Computed values

[r2SCAN meta-GGA] MgCaB2O5 (P2_1/c, monoclinic): bulk elastic modulus = 111 GPa